r2SCAN with a full core hole run on amorphous oxide of In and Zn in the atomic ratio 1:5, O atom (neighbours Zn at 1.91 Å (which has 3 O), Zn at 1.93 Å (4 O), Zn at 2.02 Å (4 O), Zn at 2.03 Å (4 O)), defect-free, quenched sample 4, 1 eV broadening, energy scale calibrated to ZnO's measured peak (remark: such values missed their lab check; a learned potential made the glass) finished: O K-edge absorption threshold (taken at a cross-section of 0.25 Mb) = 531.96 eV, center of mass of the O K-edge XAS spectrum between 528 and 548 eV = 538.75 eV, O K-edge XANES peak energy (peak 1 of 2) = 534.6 eV, photon energy of O K-edge absorption peak 2 of 2 = 538.3 eV
LAK with a full core hole on r2SCAN geometries run on amorphous oxide of In and Ga in the atomic ratio 1:5, O atom (neighbours Ga at 1.75 Å (which has 4 O), Ga at 1.76 Å (4 O); 1.56 Å from the defect) at an O vacancy (charge +2; the missing O was bonded to 2 Ga; nearest metals Ga at 2.7 Å, Ga at 2.7 Å, Ga at 2.9 Å, Ga at 2.9 Å and Ga at 3.4 Å), 1 eV broadening, energy scale calibrated to ZnO's measured peak (remark: such values missed their lab check; a learned potential made the glass; includes a lasting rearrangement of the glass) finished: O K-edge absorption threshold (taken at a cross-section of 0.25 Mb) = 531.46 eV, center of mass of the O K-edge XAS spectrum between 528 and 548 eV = 538.60 eV, O K-edge XANES peak energy (peak 1 of 4) = 533.5 eV, photon energy of O K-edge absorption peak 2 of 4 = 536.7 eV, position of the 3rd of 4 oxygen K-edge X-ray absorption peaks = 542.6 eV, energy of the 4th of 4 peaks in the oxygen K-edge X-ray absorption spectrum = 547.3 eV
LAK with a full core hole on r2SCAN geometries run on a-In–Ga–Zn–O with cation ratio In:Ga:Zn = 5:1:6, O atom (neighbours Zn at 2.01 Å (which has 4 O), In at 2.09 Å (4 O), In at 2.24 Å (5 O), In at 2.28 Å (6 O); 2.61 Å from the defect) at an O vacancy (charge 0; the missing O was bonded to 3 In and 1 Zn; nearest metals Zn at 1.6 Å, In at 2.1 Å, In at 2.3 Å, In at 2.8 Å and In at 2.9 Å), 1 eV broadening, energy scale calibrated to ZnO's measured peak (remark: such values missed their lab check; a learned potential made the glass) finished: O K-edge absorption threshold (taken at a cross-section of 0.25 Mb) = 531.34 eV, center of mass of the O K-edge XAS spectrum between 528 and 548 eV = 538.24 eV, O K-edge XANES peak energy (peak 1 of 3) = 533.5 eV, photon energy of O K-edge absorption peak 2 of 3 = 541.3 eV, position of the 3rd of 3 oxygen K-edge X-ray absorption peaks = 543.6 eV
LAK with a full core hole on r2SCAN geometries run on amorphous Ga-Zn oxide (Ga:Zn = 1:2), O atom (of a hydroxyl; neighbours Zn at 2.03 Å (which has 4 O), Zn at 2.12 Å (4 O), Zn at 2.13 Å (4 O); H at 0.972 Å; 0.97 Å from the defect) at interstitial H (charge +1; as a hydroxyl; nearest metals Zn at 2.5 Å, Zn at 2.5 Å, Zn at 2.5 Å, Zn at 2.9 Å and Ga at 2.9 Å), 1 eV broadening, energy scale calibrated to ZnO's measured peak (remark: such values missed their lab check; a learned potential made the glass) finished: O K-edge absorption threshold (taken at a cross-section of 0.25 Mb) = 533.59 eV, center of mass of the O K-edge XAS spectrum between 528 and 548 eV = 539.09 eV, O K-edge XANES peak energy (peak 1 of 3) = 535.8 eV, photon energy of O K-edge absorption peak 2 of 3 = 538.8 eV, position of the 3rd of 3 oxygen K-edge X-ray absorption peaks = 544.3 eV
r2SCAN with half a core hole run on amorphous oxide of In and Ga in the atomic ratio 3:1, O atom (neighbours Ga at 1.91 Å (which has 4 O), Ga at 2.06 Å (5 O), In at 2.24 Å (6 O), In at 2.30 Å (5 O); 2.44 Å from the defect) at an O vacancy (charge 0; the missing O was bonded to 2 In and 1 Ga; nearest metals In at 1.9 Å, In at 2.1 Å, Ga at 2.1 Å, In at 3.4 Å and In at 3.5 Å), 1 eV broadening, energy scale calibrated to ZnO's measured peak (remark: such values missed their lab check; a learned potential made the glass; it may ionize in a larger cell) finished: O K-edge absorption threshold (taken at a cross-section of 0.25 Mb) = 531.08 eV, center of mass of the O K-edge XAS spectrum between 528 and 548 eV = 538.57 eV, O K-edge XANES peak energy (peak 1 of 4) = 532.8 eV, photon energy of O K-edge absorption peak 2 of 4 = 536.4 eV, position of the 3rd of 4 oxygen K-edge X-ray absorption peaks = 539.4 eV, energy of the 4th of 4 peaks in the oxygen K-edge X-ray absorption spectrum = 546.2 eV
r2SCAN with half a core hole run on amorphous oxide of In and Ga in the atomic ratio 1:2, O atom (neighbours Ga at 1.87 Å (which has 5 O), In at 2.10 Å (5 O), In at 2.17 Å (6 O), In at 2.47 Å (6 O)), defect-free, quenched sample 5, 1 eV broadening, energy scale calibrated to ZnO's measured peak (remark: such values missed their lab check; a learned potential made the glass) finished: O K-edge absorption threshold (taken at a cross-section of 0.25 Mb) = 531.91 eV, center of mass of the O K-edge XAS spectrum between 528 and 548 eV = 538.93 eV, O K-edge XANES peak energy (peak 1 of 3) = 533.6 eV, photon energy of O K-edge absorption peak 2 of 3 = 535.3 eV, position of the 3rd of 3 oxygen K-edge X-ray absorption peaks = 539.1 eV
r2SCAN with a full core hole run on amorphous oxide of In and Ga in the atomic ratio 2:1, O atom (neighbours Ga at 1.89 Å (which has 4 O), Ga at 1.94 Å (4 O), In at 2.39 Å (6 O); 3.24 Å from the defect) at an O vacancy (charge 0; the missing O was bonded to 1 In and 2 Ga; nearest metals In at 1.7 Å, Ga at 1.8 Å, Ga at 2.5 Å, Ga at 3.3 Å and In at 3.4 Å), 1 eV broadening, energy scale calibrated to ZnO's measured peak (remark: such values missed their lab check; a learned potential made the glass; includes a lasting rearrangement of the glass) finished: O K-edge absorption threshold (taken at a cross-section of 0.25 Mb) = 531.81 eV, center of mass of the O K-edge XAS spectrum between 528 and 548 eV = 538.50 eV, O K-edge XANES peak energy (peak 1 of 3) = 533.9 eV, photon energy of O K-edge absorption peak 2 of 3 = 538.5 eV, position of the 3rd of 3 oxygen K-edge X-ray absorption peaks = 545.0 eV
r2SCAN with half a core hole run on amorphous Ga2O3 (a-Ga2O3), O atom (neighbours Ga at 1.82 Å (which has 4 O), Ga at 1.84 Å (5 O), Ga at 2.34 Å (4 O); 2.8 Å from the defect) at an O vacancy (charge 0; the missing O was bonded to 3 Ga; nearest metals Ga at 1.7 Å, Ga at 1.7 Å, Ga at 2.1 Å, Ga at 3.1 Å and Ga at 3.2 Å), 1 eV broadening, energy scale calibrated to ZnO's measured peak (remark: such values missed their lab check; a learned potential made the glass) finished: O K-edge absorption threshold (taken at a cross-section of 0.25 Mb) = 532.17 eV, center of mass of the O K-edge XAS spectrum between 528 and 548 eV = 538.61 eV, O K-edge XANES peak energy (peak 1 of 3) = 534.6 eV, photon energy of O K-edge absorption peak 2 of 3 = 537.2 eV, position of the 3rd of 3 oxygen K-edge X-ray absorption peaks = 540.0 eV
r2SCAN with a full core hole run on a-In–Ga–Zn–O with cation ratio In:Ga:Zn = 1:3:2, O atom (neighbours Ga at 1.85 Å (which has 4 O), Zn at 1.99 Å (4 O), In at 2.10 Å (5 O); 2.66 Å from the defect) at an O vacancy (charge 0; the missing O was bonded to 1 In, 1 Ga and 2 Zn; nearest metals Ga at 1.5 Å, Zn at 1.5 Å, Zn at 2.3 Å, In at 2.7 Å and Ga at 3.4 Å), 1 eV broadening, energy scale calibrated to ZnO's measured peak (remark: such values missed their lab check; a learned potential made the glass) finished: O K-edge absorption threshold (taken at a cross-section of 0.25 Mb) = 532.09 eV, center of mass of the O K-edge XAS spectrum between 528 and 548 eV = 538.53 eV, O K-edge XANES peak energy (peak 1 of 3) = 533.8 eV, photon energy of O K-edge absorption peak 2 of 3 = 536.8 eV, position of the 3rd of 3 oxygen K-edge X-ray absorption peaks = 538.4 eV
LAK with a full core hole on r2SCAN geometries run on amorphous In-Ga-Zn oxide (In:Ga:Zn = 1:2:1), O atom (neighbours Ga at 1.83 Å (which has 4 O), Ga at 1.90 Å (5 O), Zn at 1.92 Å (4 O)), defect-free, quenched sample 5, 1 eV broadening, energy scale calibrated to ZnO's measured peak (remark: such values missed their lab check; a learned potential made the glass) finished: O K-edge absorption threshold (taken at a cross-section of 0.25 Mb) = 532.39 eV, center of mass of the O K-edge XAS spectrum between 528 and 548 eV = 538.93 eV, O K-edge XANES peak energy (peak 1 of 3) = 534.3 eV, photon energy of O K-edge absorption peak 2 of 3 = 538.3 eV, position of the 3rd of 3 oxygen K-edge X-ray absorption peaks = 545.8 eV
LAK with a full core hole on r2SCAN geometries run on amorphous Ga-Zn oxide (Ga:Zn = 1:1), O atom (neighbours Ga at 1.85 Å (which has 4 O), Ga at 1.94 Å (4 O), Ga at 2.00 Å (5 O), Zn at 2.13 Å (4 O); 3.28 Å from the defect) at an O vacancy (charge +2; the missing O was bonded to 2 Ga and 1 Zn; nearest metals Ga at 2.7 Å, Ga at 3.2 Å, Ga at 3.3 Å, Zn at 3.4 Å and Ga at 3.5 Å), 1 eV broadening, energy scale calibrated to ZnO's measured peak (remark: such values missed their lab check; a learned potential made the glass; includes a lasting rearrangement of the glass) finished: O K-edge absorption threshold (taken at a cross-section of 0.25 Mb) = 533.12 eV, center of mass of the O K-edge XAS spectrum between 528 and 548 eV = 538.90 eV, O K-edge XANES peak energy (peak 1 of 3) = 535.0 eV, photon energy of O K-edge absorption peak 2 of 3 = 537.4 eV, position of the 3rd of 3 oxygen K-edge X-ray absorption peaks = 539.7 eV
r2SCAN with a full core hole run on amorphous oxide of Ga and Zn in the atomic ratio 5:1, O atom (neighbours Ga at 1.84 Å (which has 4 O), Zn at 2.04 Å (3 O), Zn at 2.06 Å (4 O), Zn at 2.10 Å (5 O); 2.65 Å from the defect) at an O vacancy (charge 0; the missing O was bonded to 1 Ga and 2 Zn; nearest metals Ga at 1.5 Å, Zn at 1.6 Å, Zn at 2.5 Å, Ga at 3.2 Å and Ga at 3.5 Å), 1 eV broadening, energy scale calibrated to ZnO's measured peak (remark: such values missed their lab check; a learned potential made the glass) finished: O K-edge absorption threshold (taken at a cross-section of 0.25 Mb) = 532.22 eV, center of mass of the O K-edge XAS spectrum between 528 and 548 eV = 538.48 eV, O K-edge XANES peak energy (peak 1 of 5) = 533.7 eV, photon energy of O K-edge absorption peak 2 of 5 = 535.3 eV, position of the 3rd of 5 oxygen K-edge X-ray absorption peaks = 538.1 eV, energy of the 4th of 5 peaks in the oxygen K-edge X-ray absorption spectrum = 541.3 eV
r2SCAN with a full core hole run on a-In–Ga–Zn–O with cation ratio In:Ga:Zn = 2:3:1, O atom (neighbours Ga at 1.84 Å (which has 4 O), Ga at 1.89 Å (5 O), Zn at 1.94 Å (4 O)), defect-free, quenched sample 3, 1 eV broadening, energy scale calibrated to ZnO's measured peak (remark: such values missed their lab check; a learned potential made the glass) finished: O K-edge absorption threshold (taken at a cross-section of 0.25 Mb) = 532.65 eV, center of mass of the O K-edge XAS spectrum between 528 and 548 eV = 538.82 eV, O K-edge XANES peak energy (peak 1 of 3) = 535.4 eV, photon energy of O K-edge absorption peak 2 of 3 = 540.7 eV, position of the 3rd of 3 oxygen K-edge X-ray absorption peaks = 546.5 eV
LAK with a full core hole on r2SCAN geometries run on amorphous In2O3 (a-In2O3), O atom (of a hydroxyl; neighbours In at 2.23 Å (which has 5 O), In at 2.31 Å (5 O), In at 2.38 Å (5 O); H at 0.980 Å; 0.98 Å from the defect) at interstitial H (charge +1; as a hydroxyl; nearest metals In at 2.6 Å, In at 2.7 Å, In at 2.8 Å, In at 2.9 Å and In at 2.9 Å), 1 eV broadening, energy scale calibrated to ZnO's measured peak (remark: such values missed their lab check; a learned potential made the glass) finished: O K-edge absorption threshold (taken at a cross-section of 0.25 Mb) = 533.23 eV, center of mass of the O K-edge XAS spectrum between 528 and 548 eV = 539.19 eV, O K-edge XANES peak energy (peak 1 of 2) = 536.7 eV, photon energy of O K-edge absorption peak 2 of 2 = 539.0 eV
r2SCAN with half a core hole run on a-In–Ga–Zn–O with cation ratio In:Ga:Zn = 10:1:1, O atom (neighbours Zn at 2.02 Å (which has 4 O), In at 2.05 Å (5 O), In at 2.12 Å (6 O)), defect-free, quenched sample 6, 1 eV broadening, energy scale calibrated to ZnO's measured peak (remark: such values missed their lab check; a learned potential made the glass) finished: O K-edge absorption threshold (taken at a cross-section of 0.25 Mb) = 531.07 eV, center of mass of the O K-edge XAS spectrum between 528 and 548 eV = 538.43 eV, O K-edge XANES peak energy (peak 1 of 2) = 532.9 eV, photon energy of O K-edge absorption peak 2 of 2 = 536.8 eV
LAK with a full core hole on r2SCAN geometries run on a-In–Ga–Zn–O with cation ratio In:Ga:Zn = 5:1:3, O atom (neighbours Ga at 1.90 Å (which has 4 O), Zn at 1.91 Å (4 O), In at 2.13 Å (6 O), Ga at 2.25 Å (5 O)), defect-free, quenched sample 6, 1 eV broadening, energy scale calibrated to ZnO's measured peak (remark: such values missed their lab check; a learned potential made the glass) finished: O K-edge absorption threshold (taken at a cross-section of 0.25 Mb) = 532.56 eV, center of mass of the O K-edge XAS spectrum between 528 and 548 eV = 538.62 eV, O K-edge XANES peak energy (peak 1 of 2) = 534.5 eV, photon energy of O K-edge absorption peak 2 of 2 = 537.4 eV
r2SCAN with half a core hole run on amorphous InGaZnO4 cooled from the melt at 3 K/ps, O atom (neighbours In at 2.09 Å (which has 6 O), In at 2.10 Å (5 O), In at 2.11 Å (6 O)), defect-free, quenched sample 8, 1 eV broadening, energy scale calibrated to ZnO's measured peak (remark: such values missed their lab check; a learned potential made the glass) finished: O K-edge absorption threshold (taken at a cross-section of 0.25 Mb) = 531.38 eV, center of mass of the O K-edge XAS spectrum between 528 and 548 eV = 538.32 eV, O K-edge XANES peak energy (peak 1 of 3) = 533.2 eV, photon energy of O K-edge absorption peak 2 of 3 = 538.7 eV, position of the 3rd of 3 oxygen K-edge X-ray absorption peaks = 544.5 eV
r2SCAN with half a core hole run on a-In–Ga–Zn–O with cation ratio In:Ga:Zn = 3:1:1, O atom (neighbours Zn at 1.96 Å (which has 3 O), Ga at 1.97 Å (5 O), In at 2.26 Å (6 O), In at 2.28 Å (5 O)), defect-free, quenched sample 8, 1 eV broadening, energy scale calibrated to ZnO's measured peak (remark: such values missed their lab check; a learned potential made the glass) finished: O K-edge absorption threshold (taken at a cross-section of 0.25 Mb) = 531.82 eV, center of mass of the O K-edge XAS spectrum between 528 and 548 eV = 538.61 eV, O K-edge XANES peak energy (peak 1 of 3) = 534.3 eV, photon energy of O K-edge absorption peak 2 of 3 = 539.2 eV, position of the 3rd of 3 oxygen K-edge X-ray absorption peaks = 547.2 eV
r2SCAN with a full core hole run on amorphous oxide of In and Zn in the atomic ratio 5:1, O atom (neighbours In at 2.04 Å (which has 5 O), In at 2.12 Å (5 O), In at 2.27 Å (6 O), Zn at 2.35 Å (5 O); 2.58 Å from the defect) at an O vacancy (charge +2; the missing O was bonded to 3 In and 1 Zn; nearest metals Zn at 2.1 Å, In at 2.4 Å, In at 2.5 Å, In at 2.6 Å and In at 3.1 Å), 1 eV broadening, energy scale calibrated to ZnO's measured peak (remark: such values missed their lab check; a learned potential made the glass) finished: O K-edge absorption threshold (taken at a cross-section of 0.25 Mb) = 531.11 eV, center of mass of the O K-edge XAS spectrum between 528 and 548 eV = 538.07 eV, O K-edge XANES peak energy (peak 1 of 3) = 533.5 eV, photon energy of O K-edge absorption peak 2 of 3 = 537.6 eV, position of the 3rd of 3 oxygen K-edge X-ray absorption peaks = 541.2 eV
LAK with a full core hole on r2SCAN geometries run on amorphous oxide of In and Zn in the atomic ratio 1:2, O atom (neighbours Zn at 1.97 Å (which has 4 O), Zn at 2.01 Å (4 O), In at 2.15 Å (6 O), Zn at 2.20 Å (4 O); 3.18 Å from the defect) at an O vacancy (charge 0; the missing O was bonded to 2 In and 2 Zn; nearest metals In at 1.7 Å, Zn at 2.1 Å, Zn at 2.4 Å, In at 2.6 Å and Zn at 3.2 Å), 1 eV broadening, energy scale calibrated to ZnO's measured peak (remark: such values missed their lab check; a learned potential made the glass; it may ionize in a larger cell) finished: O K-edge absorption threshold (taken at a cross-section of 0.25 Mb) = 531.48 eV, center of mass of the O K-edge XAS spectrum between 528 and 548 eV = 538.43 eV, O K-edge XANES peak energy (peak 1 of 4) = 533.0 eV, photon energy of O K-edge absorption peak 2 of 4 = 536.6 eV, position of the 3rd of 4 oxygen K-edge X-ray absorption peaks = 539.0 eV, energy of the 4th of 4 peaks in the oxygen K-edge X-ray absorption spectrum = 543.9 eV
LAK with a full core hole on r2SCAN geometries run on a-In–Ga–Zn–O with cation ratio In:Ga:Zn = 1:3:6, O atom (neighbours Ga at 1.86 Å (which has 4 O), Zn at 1.97 Å (5 O), Zn at 2.03 Å (4 O), Zn at 2.07 Å (4 O)), defect-free, quenched sample 6, 1 eV broadening, energy scale calibrated to ZnO's measured peak (remark: such values missed their lab check; a learned potential made the glass) finished: O K-edge absorption threshold (taken at a cross-section of 0.25 Mb) = 532.61 eV, center of mass of the O K-edge XAS spectrum between 528 and 548 eV = 538.54 eV, O K-edge XAS peak position (only peak) = 536.6 eV
r2SCAN with a full core hole run on a-In–Ga–Zn–O with cation ratio In:Ga:Zn = 2:1:1, O atom (neighbours Ga at 1.82 Å (which has 5 O), In at 2.15 Å (6 O), In at 2.30 Å (6 O), In at 2.53 Å (6 O)), defect-free, quenched sample 8, 1 eV broadening, energy scale calibrated to ZnO's measured peak (remark: such values missed their lab check; a learned potential made the glass) finished: O K-edge absorption threshold (taken at a cross-section of 0.25 Mb) = 531.94 eV, center of mass of the O K-edge XAS spectrum between 528 and 548 eV = 538.55 eV, O K-edge XANES peak energy (peak 1 of 3) = 533.5 eV, photon energy of O K-edge absorption peak 2 of 3 = 538.5 eV, position of the 3rd of 3 oxygen K-edge X-ray absorption peaks = 545.5 eV
r2SCAN with half a core hole run on amorphous oxide of In and Zn in the atomic ratio 2:1, O atom (neighbours In at 2.11 Å (which has 5 O), In at 2.13 Å (5 O), In at 2.32 Å (5 O), In at 2.33 Å (6 O)), defect-free, quenched sample 3, 1 eV broadening, energy scale calibrated to ZnO's measured peak (remark: such values missed their lab check; a learned potential made the glass) finished: O K-edge absorption threshold (taken at a cross-section of 0.25 Mb) = 531.42 eV, center of mass of the O K-edge XAS spectrum between 528 and 548 eV = 538.11 eV, O K-edge XANES peak energy (peak 1 of 3) = 533.4 eV, photon energy of O K-edge absorption peak 2 of 3 = 536.2 eV, position of the 3rd of 3 oxygen K-edge X-ray absorption peaks = 541.7 eV
r2SCAN with a full core hole run on a-In–Ga–Zn–O with cation ratio In:Ga:Zn = 2:1:3, O atom (neighbours Zn at 1.98 Å (which has 4 O), Zn at 2.00 Å (5 O), Zn at 2.08 Å (4 O), In at 2.18 Å (5 O); 2.71 Å from the defect) at an O vacancy (charge +2; the missing O was bonded to 2 In and 1 Zn; nearest metals Zn at 2.3 Å, In at 2.3 Å, In at 2.8 Å, In at 3.1 Å and In at 3.2 Å), 1 eV broadening, energy scale calibrated to ZnO's measured peak (remark: such values missed their lab check; a learned potential made the glass) finished: O K-edge absorption threshold (taken at a cross-section of 0.25 Mb) = 531.49 eV, center of mass of the O K-edge XAS spectrum between 528 and 548 eV = 538.50 eV, O K-edge XANES peak energy (peak 1 of 3) = 534.3 eV, photon energy of O K-edge absorption peak 2 of 3 = 540.2 eV, position of the 3rd of 3 oxygen K-edge X-ray absorption peaks = 544.6 eV
r2SCAN with half a core hole run on amorphous oxide of In and Ga in the atomic ratio 1:1, O atom (neighbours Ga at 1.92 Å (which has 5 O), In at 2.11 Å (5 O), In at 2.23 Å (6 O), In at 2.40 Å (4 O); 2.73 Å from the defect) at an O vacancy (charge 0; the missing O was bonded to 2 In and 1 Ga; nearest metals Ga at 1.6 Å, In at 2.0 Å, In at 2.3 Å, In at 3.6 Å and In at 3.7 Å), 1 eV broadening, energy scale calibrated to ZnO's measured peak (remark: such values missed their lab check; a learned potential made the glass) finished: O K-edge absorption threshold (taken at a cross-section of 0.25 Mb) = 531.37 eV, center of mass of the O K-edge XAS spectrum between 528 and 548 eV = 538.44 eV, O K-edge XANES peak energy (peak 1 of 3) = 533.4 eV, photon energy of O K-edge absorption peak 2 of 3 = 535.1 eV, position of the 3rd of 3 oxygen K-edge X-ray absorption peaks = 540.1 eV
r2SCAN with a full core hole run on amorphous oxide of In and Zn in the atomic ratio 1:1, O atom (neighbours Zn at 1.95 Å (which has 4 O), Zn at 2.00 Å (5 O), In at 2.20 Å (6 O), In at 2.35 Å (6 O)), defect-free, quenched sample 6, 1 eV broadening, energy scale calibrated to ZnO's measured peak (remark: such values missed their lab check; a learned potential made the glass) finished: O K-edge absorption threshold (taken at a cross-section of 0.25 Mb) = 531.64 eV, center of mass of the O K-edge XAS spectrum between 528 and 548 eV = 538.41 eV, O K-edge XANES peak energy (peak 1 of 3) = 534.1 eV, photon energy of O K-edge absorption peak 2 of 3 = 540.2 eV, position of the 3rd of 3 oxygen K-edge X-ray absorption peaks = 543.3 eV
LAK with a full core hole on r2SCAN geometries run on amorphous oxide of Ga and Zn in the atomic ratio 1:5, O atom (neighbours Zn at 1.94 Å (which has 4 O), Zn at 1.97 Å (4 O), Zn at 1.98 Å (4 O), Zn at 2.05 Å (3 O); 2.85 Å from the defect) at an O vacancy (charge 0; the missing O was bonded to 4 Zn; nearest metals Zn at 1.3 Å, Zn at 1.7 Å, Zn at 1.8 Å, Zn at 2.9 Å and Zn at 3.5 Å), 1 eV broadening, energy scale calibrated to ZnO's measured peak (remark: such values missed their lab check; a learned potential made the glass) finished: O K-edge absorption threshold (taken at a cross-section of 0.25 Mb) = 531.94 eV, center of mass of the O K-edge XAS spectrum between 528 and 548 eV = 538.62 eV, O K-edge XANES peak energy (peak 1 of 2) = 534.6 eV, photon energy of O K-edge absorption peak 2 of 2 = 543.6 eV
LAK with a full core hole on r2SCAN geometries run on a-In–Ga–Zn–O with cation ratio In:Ga:Zn = 1:4:1, O atom (neighbours Ga at 1.90 Å (which has 4 O), Ga at 1.93 Å (5 O), Ga at 2.01 Å (5 O), Zn at 2.05 Å (4 O); 2.34 Å from the defect) at an O vacancy (charge 0; the missing O was bonded to 1 In, 1 Ga and 2 Zn; nearest metals Zn at 1.7 Å, In at 1.7 Å, Zn at 1.8 Å, Ga at 2.4 Å and Ga at 3.6 Å), 1 eV broadening, energy scale calibrated to ZnO's measured peak (remark: such values missed their lab check; a learned potential made the glass) finished: O K-edge absorption threshold (taken at a cross-section of 0.25 Mb) = 532.97 eV, center of mass of the O K-edge XAS spectrum between 528 and 548 eV = 539.24 eV, O K-edge XANES peak energy (peak 1 of 3) = 534.8 eV, photon energy of O K-edge absorption peak 2 of 3 = 541.9 eV, position of the 3rd of 3 oxygen K-edge X-ray absorption peaks = 544.6 eV
r2SCAN with half a core hole run on a-In–Ga–Zn–O with cation ratio In:Ga:Zn = 3:2:1, O atom (neighbours In at 2.09 Å (which has 6 O), In at 2.12 Å (6 O), In at 2.32 Å (6 O), In at 2.33 Å (5 O)), defect-free, quenched sample 8, 1 eV broadening, energy scale calibrated to ZnO's measured peak (remark: such values missed their lab check; a learned potential made the glass) finished: O K-edge absorption threshold (taken at a cross-section of 0.25 Mb) = 531.23 eV, center of mass of the O K-edge XAS spectrum between 528 and 548 eV = 538.31 eV, O K-edge XANES peak energy (peak 1 of 3) = 533.3 eV, photon energy of O K-edge absorption peak 2 of 3 = 538.4 eV, position of the 3rd of 3 oxygen K-edge X-ray absorption peaks = 543.8 eV
r2SCAN with a full core hole run on amorphous Ga-Zn oxide (Ga:Zn = 2:1), hydroxyl's O at interstitial H (charge +1) (remark: such values missed their lab check; a learned potential made the glass; some sites include a lasting rearrangement of the glass) finished: mean O K-edge absorption onset over 32 sites (cross-section threshold 0.25 Mb, 1 eV broadening, calibrated to the measured ZnO peak) = 533.97 eV, minimum O K-edge absorption onset over 32 sites (cross-section threshold 0.25 Mb, 1 eV broadening, calibrated to the measured ZnO peak) = 533.21 eV, photon energy at which the O K-edge absorption cross-section rises to 0.25 Mb (highest of 32 sites, 1 eV broadening, calibrated on the experimental ZnO peak) = 534.69 eV, O K-edge NEXAFS onset scatter (1σ, N = 32 sites) = 0.35 eV, 12-site average of the K-shell photoabsorption threshold Eth of O in 2-fold Ga coordination (0.25 Mb crossing, 1 eV smearing, calibrated to the experimental ZnO peak position) = 534.04 eV, mean O K-edge absorption threshold energy over the 10 sites coordinated to 1 Ga and 1 Zn (defined at 0.25 Mb, 1 eV broadening, energy axis calibrated on the measured ZnO peak) = 533.82 eV
r2SCAN with a full core hole run on a-In–Ga–Zn–O with cation ratio In:Ga:Zn = 1:1:2, hydroxyl's O at interstitial H (charge +1) (remark: such values missed their lab check; a learned potential made the glass; some sites include a lasting rearrangement of the glass) finished: mean O K-edge absorption threshold energy over the 3 sites coordinated to 1 In and 1 Ga (defined at 0.25 Mb, 1 eV broadening, energy axis calibrated on the measured ZnO peak) = 533.19 eV, onset energy E_onset of the O K absorption edge at 0.25 Mb (average of the 3 sites with a first coordination shell of 1 In, 1 Ga and 1 Zn, 1 eV broadening, calibrated against the measured ZnO peak) = 534.01 eV, mean O K-edge absorption threshold energy over the 9 sites coordinated to 1 In and 2 Zn (defined at 0.25 Mb, 1 eV broadening, energy axis calibrated on the measured ZnO peak) = 533.54 eV, 3-site average of the K-shell photoabsorption threshold Eth of O in 3-fold Zn coordination (0.25 Mb crossing, 1 eV smearing, calibrated to the experimental ZnO peak position) = 533.43 eV, normalized first moment of the O K-edge absorption spectrum over 528–548 eV (1 eV broadening, calibrated to the measured ZnO peak, 34-site average) = 539.37 eV, min E_centroid across 34 sites for O K-edge XAS (528–548 eV, 1 eV broadening, calibrated on the measured ZnO peak) = 539.04 eV
r2SCAN with half a core hole run on amorphous In-Ga-Zn oxide (In:Ga:Zn = 3:1:2), O atom (of those within 4 Å) whose 1s level changes most at an O vacancy (charge +2) (remark: such values missed their lab check; a learned potential made the glass; some sites aren't minima in HSE06; some sites include a lasting rearrangement of the glass) finished: 3-site average of the K-shell photoabsorption threshold Eth of O in 3-fold In coordination (0.25 Mb crossing, 1 eV smearing, calibrated to the experimental ZnO peak position) = 530.51 eV, onset energy E_onset of the O K absorption edge at 0.25 Mb (average of the 3 sites with a first coordination shell of 1 In, 1 Ga and 1 Zn, 1 eV broadening, calibrated against the measured ZnO peak) = 531.65 eV, normalized first moment of the O K-edge absorption spectrum over 528–548 eV (1 eV broadening, calibrated to the measured ZnO peak, 29-site average) = 538.56 eV, min E_centroid across 29 sites for O K-edge XAS (528–548 eV, 1 eV broadening, calibrated on the measured ZnO peak) = 537.87 eV, normalized first moment of the O K-edge XAS over 528–548 eV (1 eV broadening, energy axis aligned to the experimental ZnO peak, highest of 29 sites) = 539.29 eV, O K-edge NEXAFS centroid variability between sites (1 SD, n = 29) = 0.30 eV